With RPBE//r²SCAN+rVV10, we obtain for the reaction C3H7* → H* + C3H6(g) (β-hydride elimination; the group's β H atom goes to a surface Ge atom that is two bonds from its site) at the two atoms of one dimer (Ge-C3H7 and Ge-H) on otherwise bare Si(001) 2×1 surface whose outermost layer is Ge (2.36 nm² cell) (remark: not checked against measurements; a state with two lone dangling bonds may have a lower, spin-polarized form) a reaction energy to the separated products of 1.34 eV, an energy of reaction to the adsorbed products, without desorption of 1.17 eV and an energy required to desorb the gaseous product of 0.16 eV.

Calculations on Hf on In's site next to interstitial O in InGaZnO4 (P2/m) (with its cations ordered, on the In site with 6 O neighbours at a mean 2.19 Å, net spin 1 μB at charge 0 and 0 μB at charge -1) with r2SCAN (remark: one charge is never the lowest (negative U); this method missed its lab check) yield an acceptor level (-/0) above E_v of 1.43 eV and an acceptor level (-/0) below E_c of 0.36 eV.

With HSE06 on r²SCAN geometries, we obtain for an H atom (neighbours Zn at 1.58 Å (which has 3 O); nearest O at 2.62 and 2.66 Å) at interstitial H (charge -1; as H on metal; nearest metals Zn at 1.6 Å, In at 2.6 Å, Zn at 2.7 Å, Ga at 3.1 Å and Zn at 3.1 Å) in a-In–Ga–Zn–O with cation ratio In:Ga:Zn = 5:1:6 (remark: such values missed their lab check, which had only other elements; a learned potential made the glass; usually not the lowest form at this charge; includes a lasting rearrangement of the glass) a C_Q (e²qQ/h) of ²H of 0.062 MHz and a η (EFG) of 0.14.

With optB88-vdW//rev-vdW-DF2, we obtain for the reaction Al(acac)(CH3)* → Al(CH3)* + acac* on Al/Cu-terminated θ-CuAl2(101) (acac: acetylacetonate) (remark: the same calculation in rev-vdW-DF2 missed its lab check; a much lower path may exist; DFT didn't follow the whole path) an activation energy from the adsorbed reactant of 1.50 eV.

With HSE06, we obtain for Ru on Al's site in wurtzite AlN (P63mc) (charge -1, spin 1, about C3v symmetry, nucleus: N with 4 Al at 1.86 to 1.89 Å, 4.8 Å from the atom with the most spin, mean of 6 alike) (remark: the ground state is unsure) a ¹⁴N isotropic hyperfine coupling constant of 1.18 MHz, a nitrogen-14 anisotropic hyperfine parameter (A∥ − a)/2 of 0.19 MHz, a quadrupolar coupling constant C_Q for nitrogen-14 of -0.42 MHz, a quadrupole asymmetry parameter of 0.05, a N↑ − N↓ in the atom's Voronoi cell of 0.006 electrons and an integrated s spin density inside the atomic PAW sphere of 0.001 electrons.

Calculations on Hf₀.₅Zr₀.₅O₂ (polar orthorhombic Pca2₁) doped with Er on 6.25% of the cation sublattice and charge-balanced by vacancies on 1.56% of O sites ((001) film at +2% biaxial strain, one quasi-random Hf15Zr15Er2O63 cell, uniform polarization reversal with the polar and spacer layers swapping roles) with r²SCAN+rVV10 (remark: 4f levels left out) yield a volume per cation site (TS) of 35.06 Å3 and a theoretical electronic band gap (at the transition state) of 3.81 eV.

Calculations on an ordered monolayer of the phosphonic acid C8H19O3P (R-PO(OH)2 → RPO3H* + ½ H2, R = octyl) on bare Ni(111) substrate (4.81 molecules per nm², 1 per cell) with optB88-vdW on rev-vdW-DF2 geometries (remark: this kind of calculation missed its lab check; such changes were mostly too negative; noisy by about 0.05 eV) yield a work-function modification Δϕ due to the coating of -1.21 eV.

Calculations on palladium diffusing by the vacancy mechanism in trigonal Ni-Al compound Ni₂Al₃ (P-3m1) (on Al's site, paired with a vacancy of Al) with PBEsol on r²SCAN geometries (remark: not checked against measurements; activation energies built on it missed their lab check) yield an activation energy for migration within the (001) plane of 1.41 eV, an upper limit on the migration energy for diffusion in all three dimensions of 2.03 eV and a highest saddle-point energy for solute jumps, relative to the most stable solute–vacancy pair of 1.41 eV.

Calculations on an O atom (bonded to 1 Ga and 3 Zn at 1.87 to 2.06 Å) in a-In–Ga–Zn–O with cation ratio In:Ga:Zn = 1:1:2 (defect-free, quenched sample 7) with LAK on r²SCAN geometries (remark: such values missed their lab check; a learned potential made the glass) yield a ¹⁷O quadrupole coupling C_Q (eQV_zz/h) of -2.82 MHz.

With r2SCAN, we obtain for Ce_Zn-doped Zn₂SnO₄ (P₄₁₂₂) at 6.25% site fraction, 1.5×10²¹ Ce/cm³ (periodic array of neutral dopants, site beside 4 O, at the undoped r2SCAN lattice, site symmetry 2, no spin-orbit coupling) (remark: the same calculation in HSE06 missed its lab check) a theoretical carrier-induced bandgap shift at matched electron density (undoped host, uniform neutralising background) of -0.021 eV, a blue shift of the absorption edge of the undoped host at the same electron concentration in jellium of 1.362 eV, an optical effective mass m*_opt of the dopant-free host with as many extra electrons and a uniform neutralizing background of 0.469 m0 and a Drude plasma frequency of the pristine host with the same electron concentration and a uniform compensating background of 2.13 eV.

With HSE06 on r²SCAN geometries, we obtain for Te-doped Si₃Ge (P-4m2, 1.04% of Si sites substituted, 3.8×10²⁰ cm⁻³) (ordered alloy, periodic array of neutral dopants, site beside 2 Si and 2 Ge, at the undoped r2SCAN lattice, site symmetry mm2, no spin-orbit coupling) (remark: this method missed its lab check; another form is close in energy, and other methods may prefer it; its carriers are neither clearly free nor bound) a theoretical dopant-induced band-gap change ΔE_g between host-derived band edges of -0.031 eV.

Calculations on an O atom (bonded to 3 Ga at 1.82 to 1.96 Å) in amorphous oxide of In and Ga in the atomic ratio 1:5 (defect-free, quenched sample 3) with LAK on r²SCAN geometries (remark: such values missed their lab check; a learned potential made the glass) yield a ¹⁷O quadrupole coupling C_Q (eQV_zz/h) of 4.59 MHz.